DFT results

According to MACE-MPA-0 (machine-learned potential), Na2SiBrI5 in I4mm (remark: without LO-TO splitting) has a highest zone-center phonon of 292 cm-1.